Calculated properties

TaVFe4 (space group #216), v(Ta)^0, pure-element reservoirs, 24-atom supercell by PBEsol (remark: doubtful) → formation energy 3.8 eV